NaLiTe₂ (P6₃/mmc), +0.75% biaxial strain parallel to (0001) / DFT (PBEsol) / strain-induced change in total energy 0.473 meV atom⁻¹ / average in-plane normal stress (+ tensile, − compressive) 0.409 GPa
hydrophilite (CaCl₂), +2.4% (010) biaxial strain, out-of-plane dimension fixed / DFT (PBE) / strain-induced change in total energy 5.547 meV atom⁻¹ / average in-plane normal stress (+ tensile, − compressive) 1.454 GPa
Ga₅As₄Sb (R3m), uniaxially strained by -2.4% along [0001] / GFN1-xTB (tight binding) / strain-induced change in total energy 4.239 meV atom⁻¹ / uniaxial normal stress (compression negative) -2.245 GPa
In6P5As (Pm), +3% biaxial strain in the (001) plane, other dimensions held / PET-OMAD-S (machine-learned potential) / strain-induced change in total energy 20.84 meV atom⁻¹ / average in-plane normal stress (+ tensile, − compressive) 3.981 GPa
Cd₂Zn₂S₃Se (P3m1), uniaxially strained by +0.5% along [0001] / PBE+D4 / strain-induced change in total energy 0.136 meV atom⁻¹ / uniaxial normal stress (compression negative) 0.438 GPa
In₅P₃As₂ (Cm), uniaxially strained by +2.4% along [010] / GFN1-xTB (tight binding) / strain-induced change in total energy 2.805 meV atom⁻¹ / uniaxial normal stress (compression negative) 1.399 GPa
δ-MoN (P63mc), +2% uniaxial strain along [0001], other dimensions held / DFT (PBE) (remark: doubtful) / strain-induced change in total energy 8.559 meV atom⁻¹
TiSi₅C₆ (P3m1), uniaxially strained by -1% along [112̄0] / DFT (PBEsol) / strain-induced change in total energy 1.443 meV atom⁻¹ / uniaxial normal stress (compression negative) -4.092 GPa
TiMo (Cmmm), +2.4% shear strain between [100] and [010] / EAM (force field) (remark: doubtful: it relaxed to a cell whose proportions differ from the given one's by over 8%) / strain-induced change in total energy 2.771 meV atom⁻¹ / stress in shear 2.242 GPa
MgCdZnO₃ (P3m1), -0.5% biaxial strain parallel to (0001) / r2SCAN meta-GGA / strain-induced change in total energy 0.320 meV atom⁻¹ / average in-plane normal stress (+ tensile, − compressive) -0.781 GPa
willemite-II Si3N4 (I-43d), +2.25% shear strain between [001] and [110] / DFT (PBE) / strain-induced change in total energy 3.238 meV atom⁻¹ / stress in shear 4.724 GPa
Ge₇Si₅ (P3m1), +3% biaxial strain parallel to (101̄0) / PET-OMAD-S (machine-learned potential) / strain-induced change in total energy 18.27 meV atom⁻¹ / average in-plane normal stress (+ tensile, − compressive) 4.348 GPa
2H-InAs, -1% biaxial strain parallel to (0001) / GFN1-xTB (tight binding) / strain-induced change in total energy 1.506 meV atom⁻¹ / average in-plane normal stress (+ tensile, − compressive) -0.865 GPa
cooperite (PtS), +2% biaxial strain parallel to (001) / PW91 / strain-induced change in total energy 7.008 meV atom⁻¹ / average in-plane normal stress (+ tensile, − compressive) 3.003 GPa
Na2SO (P31m), -2% biaxial strain in the (0001) plane / DFT (PBE) / strain-induced change in total energy 3.352 meV atom⁻¹ / average in-plane normal stress (+ tensile, − compressive) -1.416 GPa
Zn₇S₂Se₅ (R3m), uniaxially strained by +0.75% along [0001] / DFT-LDA / strain-induced change in total energy 0.417 meV atom⁻¹ / uniaxial normal stress (compression negative) 0.854 GPa
Ga4P2AsSb (Amm2), +3% uniaxial strain along [100], other dimensions held / GFN1-xTB (tight binding) / strain-induced change in total energy 7.104 meV atom⁻¹ / uniaxial normal stress (compression negative) 2.969 GPa
ZnCd5Te6 (P31m), +2% biaxial strain in the (0001) plane, other dimensions held / r2SCAN meta-GGA / strain-induced change in total energy 6.973 meV atom⁻¹ / average in-plane normal stress (+ tensile, − compressive) 1.756 GPa
Ca₂Cd₂SbAsI₂ (Fmm2), shear strain of +1.2% between the [001] and [100] directions / DFT (PBE) / strain-induced change in total energy 0.053 meV atom⁻¹ / stress in shear 0.052 GPa
BaSr2Ti2SnO9 (P3m1), +1% biaxial strain in the (11-20) plane / rigid-ion Morse (force field) / strain-induced change in total energy 2.586 meV atom⁻¹ / average in-plane normal stress (+ tensile, − compressive) 3.200 GPa
LaY₂ScO₆ (R3), uniaxially strained by +2% along [112̄0] / MACE-MPA-0 (machine-learned potential) / strain-induced change in total energy 3.159 meV atom⁻¹ / uniaxial normal stress (compression negative) 3.523 GPa
Ga3AlO6 (R3), -0.75% uniaxial strain along [0001] / PET-OMat-S (machine-learned potential) / strain-induced change in total energy 0.449 meV atom⁻¹ / uniaxial normal stress (compression negative) -2.056 GPa
Ag₂CuSn (Pm), +1.2% biaxial strain parallel to (001) / DFT (PBEsol) (remark: doubtful) / strain-induced change in total energy 1.378 meV atom⁻¹
GeSi₅C₆ (P3m1), -4.5% (0001) biaxial strain, out-of-plane dimension fixed / DFT (PBEsol) / strain-induced change in total energy 88.56 meV atom⁻¹ / average in-plane normal stress (+ tensile, − compressive) -32.39 GPa